First-principles data

HSE06 run on h-boron nitride (P63/mmc), magnesium incorporated on the boron sublattice adjacent to oxygen incorporated on the nitrogen sublattice, at the measured lattice, charge +1, spin 1/2, about Cs symmetry, nucleus: B with 3 N at 1.42 to 1.45 Å, 1.42 Å from the atom with the most spin, mean of 2 alike (remark: in a test radical the isotropic part was over 25% off the all-electron value) finished: smallest-magnitude ¹¹B A-tensor principal component = -6.17 MHz, boron-11 HFC principal value (second largest in magnitude) = -12.6 MHz, largest-magnitude principal value of A(¹¹B) = -15.2 MHz, core-polarization contribution to the ¹¹B isotropic hyperfine coupling constant = 0.67 MHz